First-principles data

Calculations on zinc blende MgSe with r2SCAN yield a unit-cell parameter a of 5.939 Å, a density of 3.275 g/cm³, a mean NN distance of 2.572 Å and a shortest distance between magnesium and a neighbouring atom of 2.572 Å. Experiment gives MgSe (rock salt, Fm-3m) a density of 4.21 g/cm³. Calculations on TaTiSi [I4/mmm] with HSE06 yield a lowest zone-center optical phonon frequency (negative if imaginary) of 102.0 1/cm. Calculations on Al3BAs4 [R3m] with r2SCAN yield a V/N of 20.7 Å³ per atom. Calculations on SiC [P3m1] (+1.5% uniaxial strain along [11-20]) with HISS yield a calculated minimum direct energy gap of 4.438 eV, a strain energy of 3.669 meV/atom and a uniaxial stress (tension positive) of 7.657 GPa. When unstrained SiC (cubic, F-43m) is measured, the smallest direct gap is 6.0 eV (300 K). Calculations on Sc2AlN3 [I4/mmm] (-1% biaxial strain in the (001) plane) with PBEsol yield a V/N of 10.2 Å³ per atom. With RS-DDH, we obtain for NbBiO5 [P4/n] a calculated bandgap energy of 1.84 eV. With HSE06, we obtain for Tl2PbBr2I2 [C2/m] a ΔEf of -0.89 eV atom⁻¹. With r2SCAN, we obtain for Al2NP [Pmc21] a CBM effective mass of 0.26 m_0.